NaSnF₃ [P6₃mc] / GGA-PBEsol / magnetic moment: 0.00 μB/atom
Cu2BrCl [P-4m2] / HSE / calculated band gap: 2.31 eV
BaLuTe₂ [R3̄m] / r²SCAN / magnetic moment: 0.00 μB/atom
KIn(OH)₄ [C2] / r²SCAN / static dielectric constant: 9.5